r²SCAN run on Y3Co4Al12 [P63/mmc] finished: absorptive part of the interband relative permittivity at 0.5 eV = 26, absorptive part of the interband relative permittivity at 0.75 eV = 25, absorptive part of the interband relative permittivity at 1 eV = 27, absorptive part of the interband relative permittivity at 1.25 eV = 30, absorptive part of the interband relative permittivity at 1.5 eV = 27, absorptive part of the interband relative permittivity at 2 eV = 25
r2SCAN+rVV10 run on HgInSCl [R3m] finished: conduction-band effective mass parallel to the ab plane = 0.55 m0, c-axis electron effective mass = 0.35 m0
HSE06 run on Ac2CrMgO6 [P21/c] finished: calculated band gap with SOC = 2.49 eV
r²SCAN run on Fe2Pd3Ag [P4/mmm] finished: m(Fe) = 3.32 Bohr magnetons
r2SCAN+rVV10 run on La4BiAs2Te [P2/m] finished: distance between the nearest lanthanum and arsenic atoms = 3.08 angstrom, distance between the nearest lanthanum and bismuth atoms = 3.27 angstrom, distance between the nearest lanthanum and tellurium atoms = 3.27 angstrom
HSE06 run on Ca2EuI6 [C2/m] finished: calculated bandgap energy = 3.11 eV
r²SCAN run on Ca2Mg3Ir2 [C2/m] finished: elastic modulus c44 = 51.4 GPa, elastic modulus c55 = 25.6 GPa, elastic modulus c66 = 36.4 GPa, elastic modulus c15 = -0.4 GPa, elastic modulus c25 = 9.4 GPa, elastic modulus c35 = 9.9 GPa
r²SCAN run on La2Pd4SbSn3 [P-4m2] finished: Drude plasma energy ħΩ_p = 4.29 eV, root mean square (RMS) electron velocity on the Fermi surface = 5.43 ×10⁵ m/s, product of electrical resistivity ρ and carrier mean free path λ = 15.1 ×10⁻¹⁶ Ω m², lowest free-carrier plasma energy = 3.13 eV, maximum plasma frequency = 4.77 eV, electrical resistivity times electron mean free path (ρ·λ) for transport along the best axis = 12.4 ×10⁻¹⁶ Ω m²